Calculated properties

compound & symmetry & system & functional & remark & result \\
\hline
Mo2S4Se3TeW2 & Pm, no. 6 & 2/2 superlattice & GFN1-xTB (tight binding) & doubtful: it relaxed to a cell whose proportions differ from the given one's by over 8% & electron effective mass m* 1.01 m₀ \\
C4HfZr3 & Cmmm, no. 65 & - & rSCAN & - & density of states within about 0.4 eV of the Fermi energy 0.140 states/eV per atom \\
Cd3SSeTe & Cm, no. 8 & - & GGA-PBE & - & ρ 5.231 g/cm3; average nearest-neighbour interatomic distance 2.642 Å; lattice parameter along the a axis 14.66 Å; unit cell dimension b 4.421 Å; lattice parameter c 6.231 Å; β angle of the conventional unit cell 115.1 deg \\
DyPtBi & F-43m & - & SevenNet-l3i5 (machine-learned potential) & - & V/N 25.5 A^3/atom \\
CoCuTi2 & P4/nmm, no. 129 & - & MS2 & doubtful: it includes the strain energy of another functional's geometry & formation energy -0.21 eV/atom \\
SnTe2Zn & - & sheet, double layer, 180° relative rotation, Te facing a hollow of the other layer & PBEsol+D3(BJ) & - & calculated band gap E_g 0.26 eV \\
MoRe6W & P-6m2, no. 187 & 2/2 superlattice & DFT-LDA & - & density of states within about 0.4 eV of the Fermi energy 0.985 states/eV per atom \\
CdMg3Se4 & Cm, no. 8 & - & WC & - & orientationally averaged effective hole mass (harmonic average) 0.432 m₀ \\
HfSeTe & - & sheet & optB88-vdW & - & density of states within about 0.2 eV of the Fermi energy 0.214 states/eV per atom \\
GeSi4Sn & I-4m2, no. 119 & 1/1 superlattice & rSCAN & - & electron effective mass m* 0.28 m₀ \\
ZnCdTi2C2Se2 & Pmm2 & 1 + 1 superlattice & PET-MAD-S 1.6 (machine-learned potential) & - & polycrystalline shear modulus in the Voigt-Reuss-Hill approximation 24.47 GPa; VRH-averaged elastic modulus E 67.14 GPa \\
HfPdTiZn & P4/mmm, no. 123 & 2/2 superlattice & GGA-PBEsol & - & ρ 10.15 g/cm3; average nearest-neighbour interatomic distance 2.745 Å; lattice parameter along the a axis 3.254 Å; lattice parameter c 12.30 Å; mean interatomic distance between titanium and its 14 nearest neighbouring atoms 2.900 Å; mean interatomic distance between hafnium and its 14 nearest neighbouring atoms 3.003 Å \\
TaNbCN & Pmma & 1 + 1 superlattice & WC & - & density of states within about 0.4 eV of the Fermi energy 0.412 states/eV per atom \\
Ir2Cu3Ni3 & P2/m & 3 + 3 superlattice & r²SCAN+rVV10 & - & density of states within about 0.4 eV of the Fermi energy 0.868 states/eV per atom; near-E_F spin polarization -39.52 %; largest on-site spin moment 0.886 Bohr magnetons \\
Ca2ScReO6 & Fm-3m & - & SevenNet-l3i5 (machine-learned potential) & - & formation energy -2.55 eV/atom \\
TiCrCoNiSb2 & R3m & 1 + 1 superlattice & GGA-PBEsol & - & density of states within about 0.4 eV of the Fermi energy 0.523 states/eV per atom; near-E_F spin polarization 83.49 %; largest on-site spin moment 2.905 Bohr magnetons \\
Bi2GeTe4 & - & sheet, double layer, interlayer rotation 180°, Te over a subsurface Te site & GGA-PBE & doubtful & electron affinity (EA) 3.87 eV \\
BiO6Sc2Y & P-3m1, no. 164 & 1/1 superlattice & MACE-MPA-0 (machine-learned potential) & - & polycrystalline shear modulus in the Voigt-Reuss-Hill approximation 55.67 GPa; VRH-averaged elastic modulus E 146.9 GPa; maximum zone-centre vibrational frequency of the computational cell 642.6 cm⁻¹; VRH Poisson's ratio 0.319; longitudinal sound velocity v_l (polycrystalline) 6.119 km s⁻¹; transverse elastic wave velocity in the polycrystal 3.154 km s⁻¹ \\
Co2Mg2N & P4/mmm, no. 123 & - & GGA-PBE & not the ground state & ρ 4.551 g/cm3; average nearest-neighbour interatomic distance 2.125 Å; lattice parameter along the a axis 4.337 Å; lattice parameter c 3.500 Å; mean interatomic distance between magnesium and its 2 nearest neighbouring atoms 2.169 Å \\
Au2PdPt & P-6m2, no. 187 & 1/1 superlattice & DFT-LDA & - & density of states within about 0.4 eV of the Fermi energy 0.643 states/eV per atom; polycrystalline shear modulus in the Voigt-Reuss-Hill approximation 55.08 GPa; VRH-averaged elastic modulus E 152.9 GPa; second-order elastic constant C11 345.7 GPa; second-order elastic constant C12 192.1 GPa; second-order elastic constant C13 163.0 GPa \\
Cd2MgTe4Zn & P-4m2, no. 115 & 1/1 superlattice & PET-MAD-S 1.6 (machine-learned potential) & - & polycrystalline shear modulus in the Voigt-Reuss-Hill approximation 15.26 GPa; VRH-averaged elastic modulus E 40.55 GPa; second-order elastic constant C11 63.78 GPa; second-order elastic constant C12 20.47 GPa; second-order elastic constant C13 33.23 GPa; second-order elastic constant C33 53.84 GPa \\
HfSSe & P-3m1, no. 164 & 4/4 superlattice & PBE+D3(BJ) & - & ρ 7.013 g/cm3; average nearest-neighbour interatomic distance 2.605 Å; lattice parameter along the a axis 3.661 Å; lattice parameter c 23.63 Å; mean interatomic distance between selenium and its 3 nearest neighbouring atoms 2.657 Å; mean interatomic distance between sulfur and its 3 nearest neighbouring atoms 2.553 Å \\
indium monosulfide (InS) & - & sheet, parallel-stacked bilayer, S on top of In & MS2 & - & ionization potential 6.28 eV \\
In2S3 & - & sheet, two layers, turned 180°, S over S & HSEsol & - & calculated band gap E_g 1.67 eV \\